Computed values

r2SCAN+rVV10//rev-vdW-DF2 run on Ru(C2H5)Cl3* → Ru(C2H4)Cl3* + H* on Ru(0001) (remark: the same calculation in rev-vdW-DF2 missed its lab check) finished: Ea from the adsorbed reactant = 0.62 eV
RPBE//rev-vdW-DF2 run on reaction Al(acac)(CH3)2* → Al(CH3)2* + acac* on Mo(111), acac: acetylacetonate (remark: the barrier may be far too high, as the path may not begin at the reactant's lowest pose) finished: Ea from the adsorbed reactant = 0.42 eV, TS energy vs. gas-phase reactant = -0.51 eV
rev-vdW-DF2 run on NO* + * → N* + O* on Rh(211), with * a surface site (remark: this method missed its lab check) finished: Ea from the adsorbed reactant = 0.57 eV
rev-vdW-DF2 run on H loss from cyclo[CH(CH2CH3)CH2CH2CH2CH2]* to the surface, giving cyclo[C(CH2CH3)CH2CH2CH2CH2]* + H*, on Ir(111) (remark: this method missed its lab check; further bonds break past the saddle) finished: Ea from the adsorbed reactant = 0.71 eV, TS energy vs. gas-phase reactant = -0.16 eV